First-principles data

Na6CdSn2 (C2/m); DFT (r2SCAN); minimum first-shell coordination distance d_min of Na: 3.162 angstrom; longest Na bond length in the first coordination shell: 4.077 angstrom